At the PBEsol level, RP Ca4Hf3O10 ((001) thin film, 0% in-plane biaxial strain, P21/c, ideal Ruddlesden-Popper setting with a ≤ b) (remark: the same calculation in r2SCAN+rVV10 missed its lab check; the Ruddlesden-Popper cell can't hold tilts that may lower it; r2SCAN+rVV10 missed a lab check of how strain shifts anatase's soft mode) shows a soft phonon frequency for polarization along a of 171 1/cm, a soft TO mode frequency for E ∥ b of 171 1/cm, a polar soft-mode frequency ωSM along c of 75 1/cm, a soft-mode fraction of the ionic dielectric constant along a of 0.14, a fractional soft-mode contribution to ε_ion along b of 0.14 and a relative weight of the soft mode in the phonon part of the permittivity (E ∥ c) of 0.13.

At the r2SCAN+rVV10 level, RP Ba5Sn4O13 (I4/mmm symmetry, relaxed to zero stress, a ≤ b along the ideal RP parent axes) (remark: this method missed its lab check) shows a soft phonon frequency for polarization along a of 134 1/cm, a soft TO mode frequency for E ∥ b of 134 1/cm, a polar soft-mode frequency ωSM along c of 142 1/cm, a soft-mode fraction of the ionic dielectric constant along a of 0.30, a fractional soft-mode contribution to ε_ion along b of 0.30 and a relative weight of the soft mode in the phonon part of the permittivity (E ∥ c) of 0.33.

According to r2SCAN+rVV10, perovskite CaTiO3:In,Nb (1 In_Ti + 1 Nb_Ti per 8 f.u.) (lowest-energy config. found, stress = 0, SG P1, pseudocubic a ≤ b ≤ c) (remark: this method missed its lab check; the cell is polar, so this may be a frozen ferroelectric's response) has a soft phonon frequency for polarization along a of 69 1/cm, a soft TO mode frequency for E ∥ b of 73 1/cm, a polar soft-mode frequency ωSM along c of 69 1/cm, a soft-mode fraction of the ionic dielectric constant along a of 0.36, a fractional soft-mode contribution to ε_ion along b of 0.45 and a relative weight of the soft mode in the phonon part of the permittivity (E ∥ c) of 0.11.

At the LDA level, perovskite CaTiO3:Mg,W (1 Mg_Ti + 1 W_Ti per 8 f.u.) (lowest-energy config. found, stress = 0, SG P1, pseudocubic a ≤ b ≤ c) (remark: the same calculation in r2SCAN+rVV10 missed its lab check; the cell is polar, so this may be a frozen ferroelectric's response) shows a soft phonon frequency for polarization along a of 71 1/cm, a soft TO mode frequency for E ∥ b of 96 1/cm, a polar soft-mode frequency ωSM along c of 74 1/cm, a soft-mode fraction of the ionic dielectric constant along a of 0.35, a fractional soft-mode contribution to ε_ion along b of 0.43 and a relative weight of the soft mode in the phonon part of the permittivity (E ∥ c) of 0.14.

According to PBEsol, Nd/Al co-doped BaTiO3 perovskite (1 Nd replacing Ba and 1 Al replacing Ti per 8 f.u.) (one special quasirandom structure relaxed to zero stress, space group R3m, pseudocubic a ≤ b ≤ c) (remark: the same calculation in r2SCAN+rVV10 missed its lab check; the cell is polar, so this may be a frozen ferroelectric's response) has a soft phonon frequency for polarization along a of 63 1/cm, a soft TO mode frequency for E ∥ b of 63 1/cm, a polar soft-mode frequency ωSM along c of 63 1/cm, a soft-mode fraction of the ionic dielectric constant along a of 0.28, a fractional soft-mode contribution to ε_ion along b of 0.28 and a relative weight of the soft mode in the phonon part of the permittivity (E ∥ c) of 0.28.

According to PBEsol, Y/Al co-doped BaTiO3 perovskite (1 Y replacing Ba and 1 Al replacing Ti per 8 f.u.) (monoclinic Cm, one special quasirandom structure, stress-free, pseudocubic axes a ≤ b ≤ c) (remark: the same calculation in r2SCAN+rVV10 missed its lab check; the cell is polar, so this may be a frozen ferroelectric's response) has a soft phonon frequency for polarization along a of 64 1/cm, a soft TO mode frequency for E ∥ b of 64 1/cm, a polar soft-mode frequency ωSM along c of 79 1/cm, a soft-mode fraction of the ionic dielectric constant along a of 0.22, a fractional soft-mode contribution to ε_ion along b of 0.22 and a relative weight of the soft mode in the phonon part of the permittivity (E ∥ c) of 0.14.

At the r2SCAN+rVV10 level, perovskite CaTiO3 with 1 K for Ca and 1 Nb for Ti per 8 formula units (one special quasirandom structure, stress-free, space group P1, pseudo-cubic axes ordered a ≤ b ≤ c) (remark: this method missed its lab check; the perovskite cell's tilts and polarity may come from its cation order; the cell is polar, so this may be a frozen ferroelectric's response) shows a soft phonon frequency for polarization along a of 79 1/cm, a soft TO mode frequency for E ∥ b of 79 1/cm, a polar soft-mode frequency ωSM along c of 98 1/cm, a soft-mode fraction of the ionic dielectric constant along a of 0.14, a fractional soft-mode contribution to ε_ion along b of 0.33 and a relative weight of the soft mode in the phonon part of the permittivity (E ∥ c) of 0.11.

According to r2SCAN+rVV10, B1 BaO with 2 substitutional Ca on the Ba sublattice per 16-formula-unit supercell (one quasi-random cell, stress-free, space group Fmmm, pseudocubic axes a ≤ b ≤ c) (remark: this method missed its lab check; functionals disagree on whether it's polar; its symmetry isn't settled) has a soft phonon frequency for polarization along a of 24 1/cm, a soft TO mode frequency for E ∥ b of -9 1/cm, a polar soft-mode frequency ωSM along c of -9 1/cm, a soft-mode fraction of the ionic dielectric constant along a of 0.94, a fractional soft-mode contribution to ε_ion along b of 0.87 and a relative weight of the soft mode in the phonon part of the permittivity (E ∥ c) of 0.87.

At the PBEsol level, a rutile TiO2 supercell (16 formula units) with 1 Ga and 1 P substituting for Ti atoms (lowest-energy configuration found, relaxed to zero stress, space group P1, parent rutile axes with a ≤ b) (remark: the same calculation in r2SCAN+rVV10 missed its lab check; the rutile cell can't hold a distortion that may lower it; the cell is polar, so this may be a frozen ferroelectric's response; undoped rutile TiO2 comes out much too soft) shows a soft phonon frequency for polarization along a of 66 1/cm, a soft TO mode frequency for E ∥ b of 66 1/cm, a polar soft-mode frequency ωSM along c of 76 1/cm, a soft-mode fraction of the ionic dielectric constant along a of 0.31, a fractional soft-mode contribution to ε_ion along b of 0.31 and a relative weight of the soft mode in the phonon part of the permittivity (E ∥ c) of 0.29.

According to r2SCAN+rVV10, perovskite SrHfO3:Bi,Li (1 Bi_Sr + 1 Li_Sr per 8 f.u.) (lowest-energy configuration found, zero stress, space group Pm, pseudocubic axes with a ≤ b ≤ c) (remark: this method missed its lab check; the cell is polar, so this may be a frozen ferroelectric's response) has a soft phonon frequency for polarization along a of 68 1/cm, a soft TO mode frequency for E ∥ b of 237 1/cm, a polar soft-mode frequency ωSM along c of 31 1/cm, a soft-mode fraction of the ionic dielectric constant along a of 0.15, a fractional soft-mode contribution to ε_ion along b of 0.11 and a relative weight of the soft mode in the phonon part of the permittivity (E ∥ c) of 0.66.

At the r2SCAN+rVV10 level, a rutile TiO2 supercell (16 formula units) with 1 La and 1 Sb substituting for Ti atoms (lowest-energy configuration found, relaxed to zero stress, space group P1, parent rutile axes with a ≤ b) (remark: this method missed its lab check; the rutile cell is partly reconstructed; the rutile cell can't hold a distortion that may lower it; the cell is polar, so this may be a frozen ferroelectric's response; undoped rutile TiO2 comes out much too soft) shows a soft phonon frequency for polarization along a of 70 1/cm, a soft TO mode frequency for E ∥ b of 70 1/cm, a polar soft-mode frequency ωSM along c of 40 1/cm, a soft-mode fraction of the ionic dielectric constant along a of 0.12, a fractional soft-mode contribution to ε_ion along b of 0.13 and a relative weight of the soft mode in the phonon part of the permittivity (E ∥ c) of 0.20.

At the PBEsol level, a rutile TiO2 supercell (12 formula units) with 2 Zn and 4 Sb substituting for Ti atoms (lowest arrangement found, stress-free, space group Cmmm, the ideal rutile cell's axes a ≤ b) (remark: the same calculation in r2SCAN+rVV10 missed its lab check; undoped rutile TiO2 comes out much too soft) shows a soft phonon frequency for polarization along a of 211 1/cm, a soft TO mode frequency for E ∥ b of 211 1/cm, a polar soft-mode frequency ωSM along c of 143 1/cm, a soft-mode fraction of the ionic dielectric constant along a of 0.16, a fractional soft-mode contribution to ε_ion along b of 0.16 and a relative weight of the soft mode in the phonon part of the permittivity (E ∥ c) of 0.44.